Computed values

Calculations on SrHfZn₆Ge₃ (P-6, no. 174) (+0.8% (0001) biaxial strain) with GGA-PBEsol yield a density of states within about 0.4 eV of the Fermi level of 0.271 states/eV per atom, an energy relative to the unstrained cell of 1.056 meV/atom and a mean in-plane stress, positive in tension of 1.238 GPa.
With r²SCAN, we obtain for Sc4Mn7Al (P-3m1) a density of states within about 0.4 eV of the Fermi level of 1.026 states/eV per atom.
Calculations on VNbO₄ (Pmma, no. 51) (+1.5% uniaxial deformation along [010]) with LDA yield a density of states within about 0.4 eV of the Fermi level of 0.450 states/eV per atom, a spin polarisation near the Fermi level of 42.02 % and a largest spin moment on one atom of 1.401 μB.
With WC, we obtain for Li₃Co₂AuO₆ (C2/m, no. 12) (remark: doubtful) a density of states within about 0.4 eV of the Fermi level of 0.498 states/eV per atom.
With GGA-PBEsol, we obtain for Mg₂LaNi₉ (R-3m, no. 166) a density of states within about 0.4 eV of the Fermi level of 1.025 states/eV per atom.
Calculations on Ge₅C (P-62m, no. 189) (+2% (0001) biaxial strain) with LAK yield a density of states within about 0.4 eV of the Fermi level of 0.039 states/eV per atom.
With rVV10, we obtain for Ni3AgN (P4/mmm) (on the lattice of Mn3AgN) a density of states within about 0.4 eV of the Fermi level of 1.000 states/eV per atom.
With GGA-PBEsol, we obtain for spinel dicobalt silicate a density of states within about 0.4 eV of the Fermi level of 0.547 states/eV per atom, a spin polarisation near the Fermi level of -99.23 % and a largest spin moment on one atom of 2.531 μB. In experiments on Co2SiO4 (orthorhombic, Pnma), the ordered moment is 3.3 μB (for Co, 4.2 K).